First-principles data

DFT-PBEsol predicts that TaRhNi4 in F-43m (+0.75% biaxial strain in the (001) plane) (remark: without LO-TO splitting) has a highest-frequency Γ mode without LO–TO splitting of 434 cm⁻¹.

DFT-HSE06 predicts that ordered SrMg₀.₅Zn₀.₅ in P4mm has a C13 of 13.08 GPa, a C33 of 33.12 GPa, a C44 of 10.13 GPa, a ν (Hill average) of 0.254, a longitudinal acoustic velocity (polycrystalline average) of 3.320 km s⁻¹ and a transverse acoustic velocity vT in polycrystalline form of 1.905 km s⁻¹.

MS2 predicts that BeGa₂SiN₄ in I-42m has a mean atomic volume of 10.0 Å³/atom.

DFT-r2SCAN predicts that LuVN₂ in P6₃/mmc has a mean atomic volume of 10.6 Å³/atom.

DFT-r2SCAN predicts that Ag₃BiS₄ in I-42m (lattice fixed to that of Ag₃BiSe₄) has a lowest zone-center optical phonon frequency (negative if imaginary) of 36.63 cm⁻¹.

GFN1-xTB (tight binding) predicts that ordered Sn₀.₂₅Ge₀.₇₅ in R3m (under biaxial strain of +1% in the (0001) plane, other dimensions fixed) has a strain energy Es of 2.360 meV/atom and a mean in-plane normal stress in the tension-positive convention of 1.407 GPa.

DFT (LDA) gives Ag₂CuPS₄ in I-4 a theoretical band gap of 1.21 eV.

DFT-r2SCAN gives Rb₂PdAsP in P2₁/m ((001) in-plane biaxial strain of +1.2%) a lowest zone-center optical phonon frequency (negative if imaginary) of 42.02 cm⁻¹, an orientationally averaged electronic relative permittivity εr,∞ of 6.506 and a zero-frequency electronic refractive index (directional average) of 2.551.

DFT-r2SCAN predicts that InGa₂N₂As in P3m1 has a formation energy of -0.19 eV/atom.

rVV10 gives Nb₃MoS₈ in R3m (under biaxial strain of +3% in the (0001) plane, other dimensions fixed) an average nearest-neighbour interatomic distance of 2.496 angstrom, a smallest first-neighbour distance of niobium of 2.508 angstrom and a distance from niobium to the furthest atom in its first coordination sphere of 2.529 angstrom.

DFT-PBEsol gives GaB₂P₃ in Imm2 a cell parameter a of 3.370 angstrom, a b lattice parameter of 10.20 angstrom, a unit cell dimension c of 4.879 angstrom, a crystallographic density Dx of 3.650 g/cc and an average nearest-neighbour interatomic distance of 2.025 angstrom.

r2SCAN+D3(BJ) predicts that Sb₂Se₂Te in R-3m (pressure: 1.5 GPa) (remark: without LO-TO splitting) has a highest-frequency Γ mode without LO–TO splitting of 202 cm⁻¹.

DFT-PBEsol gives IrPtCu₂ in P4mm a C13 of 202.8 GPa, a C33 of 249.3 GPa, a C44 of 131.2 GPa, a polarization-averaged intraband plasma energy of 5.512 eV, a ħω_p,ab of 5.942 eV and a Drude plasma frequency for light polarized along c of 4.532 eV.

vdW-DF2 gives RbKPdBr4 in Pmmm (at 3 GPa) (remark: without LO-TO splitting) a highest-frequency Γ mode without LO–TO splitting of 224 cm⁻¹.

PET-MAD-S 1.6 (machine-learned potential) gives ordered Ta₀.₅Nb₁.₅CP in P3m1 (remark: without LO-TO splitting) a highest-frequency Γ mode without LO–TO splitting of 559 cm⁻¹.

SCAN+rVV10 gives CuNiAgIn₂ in Cm a theoretical band gap of 0.00 eV.

DFT-r2SCAN predicts that Sr₂Ag₂Al in Immm has a formation energy of -0.29 eV/atom.

rVV10 predicts that TiPt₂SSe₅ in P3m1 has a theoretical band gap of 0.00 eV.

PBEsol+U gives KTiF₂Cl₂ in P4/mmm an average DOS within approximately ±0.2 eV of the Fermi level of 0.415 states/eV per atom, a near-EF spin polarization of 99.91 % and a maximum site-projected spin moment of 0.918 Bohr magnetons.

Experiment gives unstrained SiC (2H, P63mc) a band gap of 3.3 eV. DFT-HSE06 gives 2H-silicon carbide (ε_[1-100] = +2.4%, uniaxial) a theoretical band gap of 3.23 eV.

GW (G0W0@r2SCAN) gives Ba₂AuSb in R-3m a theoretical minimum direct band gap of 1.490 eV.

rVV10 predicts that seleninyl fluoride (SeOF₂) in P1 (pressure: 2 GPa) has a distance from oxygen to the furthest atom in its first coordination sphere of 1.618 angstrom and a ΔV/V of -11.35 %.

SOGGA predicts that CaGeN in P4/nmm (remark: doubtful: it includes the strain energy of another functional's geometry) has a formation energy of -0.76 eV/atom.

DFT-PBEsol gives Au₃NbSe₃Te in R3m a mean atomic volume of 27.5 Å³/atom.